{"formula": "diamond cubic elemental silicon", "sg": "Fd-3m, No. 227", "case": "Fe_i–In_Si center, net spin 4 μB at charge +1 and 3 μB at charge 0", "xc": "HSE06 + one-dimensional multiphonon theory", "remark": "from an extrapolated curve; such values missed their lab check badly, and real capture can be far faster", "direct NMP hole capture cross section, 300 K, charge state 0 [cm²]": 4.3e-16, "direct NMP hole capture cross section, 150 K, charge state 0 [cm²]": 4.3e-16, "direct NMP hole capture cross section, 450 K, charge state 0 [cm²]": 4e-16, "Cp (300 K, direct multiphonon capture, defect charge q = 0 before capture) [cm³/s]": 6.7e-09, "Ea(σp) near 300 K, q = 0 before capture [eV]": 0.00}
{"formula": "the reaction Ir(cod)(Cp)* + O* → Ir(cyclo[CCH2CH2CHCHCH2CH2CH])(Cp)* + OH* on Ir(100)", "case": "cod: 1,5-cyclooctadiene", "xc": "optB88-vdW//rev-vdW-DF2", "remark": "the same calculation in rev-vdW-DF2 missed its lab check; a lower path, on which other bonds change too, may exist; a much lower path may exist", "activation energy relative to the separately adsorbed reactants [eV]": 1.73}
{"formula": "wurtzite zinc monoxide", "case": "Na_i center, charge +1, no free-carrier scattering, 1e20 defects/cm³, averaged over directions", "xc": "r2SCAN + T-matrix and Boltzmann transport", "remark": "this method missed its lab check on dopants that give free carriers; the defect's scattering is probably a little low", "thermal conductivity (lattice part, 200 K) [W/m-K]": 50.3, "thermal conductivity (lattice part, 400 K) [W/m-K]": 25.1, "thermal conductivity (lattice part, 600 K) [W/m-K]": 16.4}
{"formula": "amorphous InGaZnO_x (In/Ga/Zn molar ratio 1/1/4)", "case": "O atom (bonded to 4 Zn; 2.99 Å from the defect) at an O vacancy with one H 4.2 Å away (charge -1; as H on metal; the missing O was bonded to 4 Zn; the metals nearest to the vacant site are Zn at 1.5 Å, Zn at 1.7 Å, In at 2.1 Å, Zn at 2.7 Å and Zn at 3.3 Å)", "xc": "LAK on r2SCAN geometries", "remark": "such values missed their lab check; a learned potential made the glass; it may ionize in a larger cell; metals trap two of the electrons, and in HSE06 such forms are almost never as stable as charge +1", "nuclear quadrupole coupling constant C_Q of ¹⁷O [MHz]": -2.14}
{"formula": "amorphous In-Ga-Zn oxide (In:Ga:Zn = 5:1:6)", "case": "O atom (bonded to 2 In and 2 Zn; 2.09 Å from the defect) at an O vacancy with one H 3.7 Å away (charge -1; as H on metal; the missing O was bonded to 2 In and 2 Zn; the metals nearest to the vacant site are Zn at 1.8 Å, In at 2.0 Å, Zn at 2.3 Å, In at 2.7 Å and In at 3.4 Å)", "xc": "r2SCAN", "remark": "not checked against measurements; a learned potential made the glass; it may ionize in a larger cell; metals trap two of the electrons, and in HSE06 such forms are almost never as stable as charge +1; without the cell's charged background, about 0.2 eV higher per unit of positive charge; with the core hole its sign may differ", "O 1s XPS binding energy shift (initial-state approximation) referenced to the mean of all O sites in the defect-free film [eV]": -0.60, "initial-state ΔBE(O 1s) vs. the same atom without the defect [eV]": -0.44}
{"formula": "amorphous InGaZnO_x (In/Ga/Zn molar ratio 4/1/1)", "case": "In atom (bonded to 6 O; 3.97 Å from the defect) at an O vacancy holding one H (charge +1; as H on metal; the missing O was bonded to 2 In and 1 Ga; nearest metals Ga at 1.7 Å, In at 2.4 Å, In at 2.6 Å, In at 3.3 Å and In at 3.6 Å)", "xc": "r2SCAN", "remark": "such values missed their lab check, which had only other elements; a learned potential made the glass", "¹¹⁵In nuclear quadrupole coupling constant (C_Q) [MHz]": 282, "electric field gradient asymmetry parameter": 0.42}
{"formula": "wurtzite GaN", "sg": "P63mc", "case": "Mn on Ga's site next to interstitial H, charge 0, spin 5/2, about C3v symmetry, nucleus: Ga with 4 N at 1.93 to 1.95 Å, 3.85 Å from the atom with the most spin, mean of 3 alike", "xc": "DD-PBE0 on HSE06 geometries", "remark": "the isotropic part lacks core polarization", "A_iso(⁶⁹Ga) [MHz]": -0.81, "b(⁶⁹Ga) (axial hf term, A∥ = a + 2b) [MHz]": 0.28}
{"formula": "amorphous InGaZnO_x (In/Ga/Zn molar ratio 3/2/1)", "case": "O atom (bonded to 1 In and 2 Ga; 2.59 Å from the defect) at an O vacancy holding one H (charge -1; as H on metal; the missing O was bonded to 1 In, 1 Ga and 1 Zn; nearest metals Zn at 1.9 Å, Ga at 1.9 Å, In at 2.2 Å, Ga at 3.2 Å and In at 3.7 Å)", "xc": "HSE06 on r2SCAN geometries", "remark": "such values missed their lab check; a learned potential made the glass; metals trap two of the electrons, and in HSE06 such forms are almost never as stable as charge +1", "nuclear quadrupole coupling constant C_Q of ¹⁷O [MHz]": 5.80}
{"formula": "TiN(100) clean surface", "case": "reaction InMe3 → InMe2* + Me* (dissociative adsorption), 1.16 nm² cell", "xc": "r2SCAN+rVV10", "zero-point energy correction to the adsorption energy before reaction [eV]": 0.01, "ZPE(product) − ZPE(separated reactants) [eV]": -0.02}
{"formula": "polar Pca2_1 Hf0.5Zr0.5O2(001) slab between the Ta faces of two TaN(111) electrodes shorted together", "case": "10 cation planes thick, ordered alloy, rock-salt TaN strained to fit the film, abrupt single-domain model, polarization counted from cubic fluorite", "xc": "r2SCAN+rVV10", "remark": "not checked against measurements", "lower principal misfit strain in the electrode fitted to the film (+ tensile, − compressive) [%]": -2.6, "highest eigenvalue of the in-plane strain tensor of the electrode matched to the film (tension positive) [%]": -2.4}
{"formula": "amorphous ternary oxide containing gallium and zinc in a mole ratio of 5 to 1", "case": "Ga atom (bonded to 4 O; to 5 O without the defect; 1.96 Å from the defect) at an O vacancy holding one H (charge +1; as H on metal; the missing O was bonded to 3 Ga; nearest metals Ga at 1.6 Å, Ga at 2.0 Å, Ga at 3.0 Å, Ga at 3.1 Å and Zn at 3.3 Å)", "xc": "r2SCAN", "remark": "such values missed their lab check; a learned potential made the glass; includes a lasting rearrangement of the glass", "C_Q(⁷¹Ga) [MHz]": 12.8, "electric field gradient asymmetry parameter": 0.88}
{"formula": "amorphous In-Zn oxide (In:Zn = 1:5)", "case": "O atom (bonded to 1 In and 3 Zn; 3.03 Å from the defect) at interstitial H (charge -1; as H on metal; nearest metals Zn at 1.7 Å, Zn at 1.7 Å, Zn at 1.9 Å, Zn at 3.1 Å and Zn at 3.2 Å)", "xc": "LAK on r2SCAN geometries", "remark": "such values missed their lab check; a learned potential made the glass; usually not the lowest form at this charge", "nuclear quadrupole coupling constant C_Q of ¹⁷O [MHz]": 1.64}
{"formula": "cleavage of hydrogen from surface-bound CH2C, with CHC and H both staying adsorbed, on Ni2Al3(10-11) terminated by aluminum", "xc": "rev-vdW-DF2", "remark": "this method missed its lab check", "energy barrier for the surface reaction from the adsorbed initial state [eV]": 1.58}
{"formula": "Ru", "sg": "P63/mmc", "case": "S migration by the interstitial mechanism, at the highest saddle for diffusion within the (001) plane, S next to 7 Ru", "xc": "r2SCAN", "S Bader charge [e]": -0.42, "S Bader volume [Å^3]": 10.8}
{"formula": "alpha-Al2O3", "sg": "R-3c", "case": "C on Al's site next to a vacancy of Al, charge +1, spin 3/2, about C1 symmetry, nucleus: C with 3 O at 1.28 to 1.29 Å, part of the defect, 6.88 Å from the atom with the most spin", "xc": "r2SCAN on HSE06 geometries", "remark": "a state with opposed spins is lower; the ground state is unsure; in a test radical the isotropic part was over 25% off the all-electron value", "A_iso(¹³C) [MHz]": -0.02, "¹³C anisotropic hyperfine parameter b (A∥ = a + 2b) [MHz]": 0.24}
{"formula": "amorphous ternary oxide containing indium and gallium in a mole ratio of 1 to 5", "case": "O atom (bonded to 1 In and 2 Ga at 1.79 to 2.34 Å), defect-free, quenched sample 8", "xc": "HSE06 on r2SCAN geometries", "remark": "such values missed their lab check; a learned potential made the glass", "nuclear quadrupole coupling constant C_Q of ¹⁷O [MHz]": 5.41}
{"formula": "interstitial molecular O2 in amorphous indium zinc oxide (In:Zn = 2:1)", "case": "Fermi level at the conduction band minimum, against O2 gas", "xc": "HSE06 (relaxed in HSE06)", "remark": "a learned potential made the glass; not checked against measurements, and a related check on crystals missed; without dispersion", "standard deviation of the formation energy across sites adjacent to voids in charge state 0 [eV]": 0.33}
{"formula": "wurtzite aluminium nitride", "case": "O_N–B_Al center, charge -1, C1 but nearly Cs symmetry, local vibrational mode: the only one, in a phonon gap", "xc": "HSE06 at r2SCAN's lattice", "remark": "its lab check passed, but had no case like this", "harmonic vibrational wavenumber [cm⁻¹]": 611}
{"formula": "β-Si3N4(0001) surface terminated with 6.0 NH2 and 6.0 NH per nm²", "case": "band of the Si-N stretch of NH2 bonded to Hf and Si (mixed with the motion of the slab's own bonds; symmetric Si-N stretch of N bonded to Hf and two Si; 5 modes per cell) at the reacting site after the step N-HfCl2(NH2)* + NH3 → N-HfCl(NH2)2* + HCl (earlier: HfCl4 binds at N-H and loses Cl as HCl, then NH3 replaces the grafted group's Cl with NH2, releasing HCl), 1.5 nm² cell", "xc": "PBEsol", "remark": "the product may have lower forms", "avg. bond length (stretching bonds) [Å]": 1.759}
{"formula": "the (21-34) twin boundary in hcp Hf", "xc": "r2SCAN", "maximum interstitial hole radius (hole center to nearest nucleus) [Å]": 2.39}
{"formula": "SiH3 adsorbed on Rh(211) precovered with 1.7 acac per nm²", "case": "1.78 nm² cell, acac: acetylacetonate", "xc": "rev-vdW-DF2", "remark": "an adsorbed state may be short-lived", "net atoms-in-molecules (AIM) charge of the adsorbate [e]": 0.59, "adsorption-induced work function shift Δφ [eV]": 0.07, "wavenumber of the stiffest harmonic adsorbate mode [cm⁻¹]": 1640}
{"formula": "Zn vacancy with added 2 H near the interface of amorphous Al2O3 on ZnO(11-20)", "case": "2.3 Å into the ZnO from interface 1", "xc": "HISS", "remark": "one site in one model; not checked against measurements", "Eb relative to 2 free H atoms (positive if bound), at fixed charge q = +1 [eV]": 9.40, "Eb relative to 2 free H atoms (positive if bound), at fixed charge q = 0 [eV]": 10.85, "Eb(2 H), free-atom reference, positive if bound, EF = E_VBM + Eg/2 of ZnO [eV]": 10.46, "Eb(2 H), free-atom reference, positive if bound, EF at EC(ZnO) [eV]": 7.03}
{"formula": "amorphous InGaZnO_x (In/Ga/Zn molar ratio 1/3/6)", "case": "O atom (bonded to 1 In, 1 Ga and 1 Zn at 1.85 to 2.11 Å), defect-free, quenched sample 8", "xc": "r2SCAN", "remark": "such values missed their lab check; a learned potential made the glass", "nuclear quadrupole coupling constant C_Q of ¹⁷O [MHz]": 3.27, "electric field gradient asymmetry parameter": 0.53}
{"formula": "nitrogen-doped SiGe (F-43m) with a dopant concentration of 2.2×10²⁰ atoms/cm³ (0.926% of the germanium replaced)", "case": "ordered alloy, periodic array of neutral dopants, at the undoped r2SCAN lattice, site symmetry 3m, no spin-orbit coupling", "xc": "TASK on r2SCAN geometries", "remark": "not checked against measurements", "net magnetic moment per dopant [μ_B]": 1, "on-site magnetic moment of nitrogen [μ_B]": 0.05, "mag. moment on the atoms bonded to N [μ_B]": 0.29}